DFT results

Q: What does LAK on r2SCAN geometries give for an O atom (neighbours Ga at 1.87 Å (which has 3 O), Ga at 1.95 Å (5 O), Zn at 2.10 Å (4 O), Ga at 2.20 Å (5 O); 2.94 Å from the defect) at an O vacancy (charge +1; the missing O was bonded to 2 Ga and 2 Zn; nearest metals Ga at 1.8 Å, Ga at 2.0 Å, Zn at 2.5 Å, Zn at 2.5 Å and Zn at 2.8 Å) in a-Ga-Zn-O (cation ratio Ga:Zn = 2:1) (remark: not checked against measurements; a learned potential made the glass; this form is never the stable one in HSE06)?
A: The ¹⁷O isotropic hyperfine coupling constant is -55.7 MHz, the ¹⁷O hyperfine tensor eigenvalue closest to zero is -45.9 MHz, the ¹⁷O hyperfine coupling Ayy (intermediate-magnitude principal value) is -46.2 MHz and the oxygen-17 principal hyperfine parameter A of largest magnitude is -75.1 MHz.

Q: What does RPBE + transition-state theory with r2SCAN vibrations give for silicon-on-lutetium-site plus lutetium monovacancy pair in lutetium silicide (LuSi) (No. 63) (remark: the same calculation in r2SCAN missed its lab check on diffusion in compounds; its lowest form is 2 × Lu vacancy plus Si interstitial; a lower path may exist)?
A: The log10 of the defect diffusion coefficient along the b axis in cm²/s at 300 °C is -17.9.

Task: estimate the ωB97M-V//ωB97X-D3(BJ) result for gaseous Al(iPr)3 (name: triisopropylaluminium).
Answer: Al 3p contribution to the orbital occupied by the extra electron at the optimized anion geometry 67 %, Al 3s contribution to the orbital occupied by the extra electron at the optimized anion geometry 12 %, C 2p contribution to the orbital occupied by the extra electron at the optimized anion geometry 7 %, H 1s contribution to the orbital occupied by the extra electron at the optimized anion geometry 4 %, share of the attached electron's orbital in the relaxed anion not accounted for by the isolated atoms' occupied shells 6 % and √⟨r²⟩ of the excess-electron orbital at the anion's equilibrium structure 2.4 Å

Task: estimate the RPBE on rescaled rev-vdW-DF2 geometries result for a tetragonal MoSi₂(112) slab with one atom of its terminating Si plane replaced by Ge (remark: the same calculation in rev-vdW-DF2 missed its lab check on pure metals).
Answer: energy to replace one silicon atom with germanium using the elemental solids as reservoirs -0.16 eV and energy of segregation from the corresponding site 4.4 Å deep to this site (negative if favorable) -0.82 eV

Task: estimate the transition-state theory on optB88-vdW//r2SCAN+rVV10 result for bis(tert-butylimido)bis(dimethylamido)molybdenum adsorbed on a full inhibitor layer of acetylacetone (enol) (bound by Hacac → C5H7O2* + ½ H2; 3.4 per nm²), less one molecule per cell, on bare TiN(100) (1.78 nm² cell, gas at 10 Pa) (remark: not checked against measurements; with estimated vibrations).
Answer: log10 of the equilibrium fractional coverage by the intact molecule at 250 °C, ignoring reactions -7.1

Q: What does detailed balance with unit sticking on optB88-vdW//rev-vdW-DF2 give for TaCl5 adsorbed on Si-terminated TaSi2(10-12) (remark: the same calculation in rev-vdW-DF2 missed its lab check on binding energies)?
A: The base-10 logarithm of the desorption rate constant in s⁻¹ at 200 °C is 1.6, the base-10 logarithm of the desorption rate constant in s⁻¹ at 300 °C is 4.4 and the base-10 logarithm of the desorption rate constant in s⁻¹ at 400 °C is 6.4.

Task: estimate the RPBE result for Ti solute at the Σ13 (320)/[001] symmetrical tilt grain boundary of fcc Cu (one solute atom per 0.69 nm²) (remark: only its sign in r2SCAN was checked against measurements).
Answer: Δ(2γ_int) per solute atom in the Rice-Wang model, solute at its most stable site on either fracture surface (negative = embrittling) 0.21 eV

Q: What does r2SCAN give for substitutional silicon on the germanium site (Si(Ge)) in α-quartz GeO₂ (in its lowest form at each charge) (remark: not checked against measurements)?
A: The lowest principal value of the force dipole tensor at defect charge q = 0 (positive when it dilates the crystal) is -1.8 eV, the middle principal value of the elastic dipole tensor Pij at q = 0 (positive = expands the crystal) is -0.8 eV and the highest principal component of the elastic dipole tensor, P_max (charge state 0, positive for expansion of the host) is -0.4 eV.

Task: estimate the PBE0-D3(BJ) result for the gas-phase reaction W(C2H4)(CO)5 → W(C2H4)(CO)4 + CO.
Answer: R(W-C_LG) in the reactant, LG = leaving group 2.042 Å, total Wiberg-Mayer bond order to the dissociating ligand 0.81, relaxed force constant of the dissociating bond 251 N/m, q_Bader(LG), reactant (LG = leaving group) -0.27 e and non-ZPE-corrected dissociation energy to fragments in their unrelaxed geometries 219 kJ mol⁻¹

Q: What does PBEsol give for a single W adatom on W(211)?
A: The minimum adatom–W distance in the ground-state adsorption geometry is 2.42 Å, the Δz from the clean surface's topmost atom, at the most stable binding site is 1.09 Å, the Bader charge at the preferred adsorption site is -0.19 e and the abs(μ_spin) on the adatom (Hirshfeld, lowest site) is 0.00 μB.

Task: estimate the transition-state theory on r2SCAN+rVV10 result for the reaction Si-C + H2O → Si-OH + H-C of one molecule with one Si-C bond in H-free amorphous silicon oxycarbide with 9 at.% C (Si₄₂C₁₀O₆₄ model) (at one 1.89 Å bond picked as typical, with the attacked Si bonded to 2 O and 2 C, and the leaving C to 4 Si at angles of 84°, 103° and 112° to the bond) (remark: not checked against measurements; the glass is a bond-switching model; no tunnelling or back reaction).
Answer: log10 prefactor (s⁻¹, incl. ZPE term, 900 °C) 12.6

Task: estimate the ωB97M-V//ωB97X-D3(BJ) result for gaseous MoCl3(NCMe)⁻ (anion of: (acetonitrile)trichloromolybdenum).
Answer: spin degeneracy of the electronic ground state 5

Task: estimate the HSE06 result for an O atom (bonded to 1 Ga at 1.86 Å and 2 Zn at 1.87 to 1.90 Å; 1.2 Å into the amorphous InGaZnO4 from the interface) in a stack of non-crystalline HfO₂ layer over a non-crystalline InGaZnO₄ underlayer (remark: one small model of the interface).
Answer: ground-state O partial charge from intrinsic atomic orbitals -1.13 e

Q: What does DLPNO-CCSD(T)/CBS//B3LYP-D4 plus ωB97M-V/SMD solvation give for the aqueous cleavage of the Si-C bond of Si(OH)2F-CH2SiH3 (a cluster model of SiC or SiCO) by HF2⁻ (3 further explicit waters, etchant at 1 mol/L, associative path) (remark: this method missed its lab check)?
A: The Gibbs energy of activation at 25 °C taken as the largest increase from the reactants or any preceding minimum is 142.0 kJ mol⁻¹ and the log10(k_Eyring/s⁻¹) per bond at 25 °C with 1 mol/L etchant is -12.1.

Task: estimate the harmonic transition-state theory on rev-vdW-DF2 result for the reaction Mo(N(CH3)2)2* → Mo(N(CH3)2)* + N(CH3)2* on Si-terminated Mo3Si(110) (remark: this method missed its lab check on barriers).
Answer: base-10 logarithm of the forward reaction rate constant in s⁻¹ at 200 °C 7.1, base-10 logarithm of the forward reaction rate constant in s⁻¹ at 300 °C 8.4, base-10 logarithm of the forward reaction rate constant in s⁻¹ at 400 °C 9.4 and base-10 logarithm of the per-site reverse rate constant in s⁻¹ at 300 °C and unit coverages 11.2

Q: What does r2SCAN+rVV10 give for the band of the O-H stretch of OH bonded to Hf (2 modes per cell) at the reacting site before the step Mo(CO)6 → Mo(CO)5* + CO on hydroxylated (-111)-oriented monoclinic HfO₂ surface with 2.3 × 10¹⁴ terminal and 2.3 × 10¹⁴ bridging OH per cm² (1.3 nm² cell) (remark: such values missed their lab check in r2SCAN+rVV10)?
A: The ω_harm (intensity-weighted mean) is 3809 cm⁻¹, the anharmonicity-corrected wavenumber (Morse model) is 3623 cm⁻¹ and the harmonic band position after H → D exchange is 2772 cm⁻¹.